DFT results

trigonal ordered ZnSe$_{0.5}$Te$_{0.5}$ [P3m1], at 8 GPa by DFT-LDA -> volume 22 Å³/atom